According to AM05+U, MnAl2Te4 (Fmm2, No. 42) ((001) in-plane biaxial strain of -0.8%) has a theoretical bandgap of 0.94 eV.
According to PBE, MnNi2Si (P42/mmc, No. 131) (remark: not the ground state; doubtful: the average over energy may be far from the value at the Fermi level itself, and can even change the other way) has a density of states N(E) averaged over approximately EF ± 0.4 eV of 0.688 states/eV per atom.
According to PBEsol, KLaSiS4 (P21/m, No. 11) ((001) in-plane biaxial strain of -1.2%) has a theoretical lowest direct band-gap energy E_dir of 2.421 eV.
At the vdW-DF-cx level, SbVS4 (P-6m2, No. 187) (ferromagnetic (10-10) planes stacked antiferromagnetically) shows a largest on-site spin moment of 0.004 Bohr magnetons.
According to r2SCAN, Heusler MgNi2Sn has a bulk modulus B0 of 130 GPa.
At the HSE06@PBE level, GaN5O14 (I-4, No. 82) shows a theoretical bandgap of 3.93 eV.
At the LDA level, a sheet of Al3Se2S (remark: doubtful) shows a hole effective mass (harmonic mean over directions) of 2.872 m_0.
According to r2SCAN, ZnCdW2O8 (P2) (+0.8% uniaxial strain along [100]) has a total energy per atom referenced to zero strain of 0.350 meV per atom and a uniaxial stress (tension positive) of 1.103 GPa.
At the PET-OMAD-S (machine-learned potential) level, ordered In0.5Ga0.5P0.5Sb0.5 (Pmm2, No. 25) (constrained to the InGaAsSb lattice) shows a bulk modulus B0 of 42 GPa.
At the PBEsol level, rhombohedral Al4C3 (R-3m) (+3% biaxial strain in the (0001) plane) shows a hole effective mass (harmonic mean over directions) of 0.662 m_0.
According to PET-MAD-S 1.6 (machine-learned potential), MoAl5 (P6322, No. 182) has a formation enthalpy of -0.26 eV atom⁻¹.
According to r2SCAN, ordered Sn0.125Si0.875 (P-43m, No. 215) (constrained to the GeSi7 lattice) has a bulk modulus B0 of 112 GPa.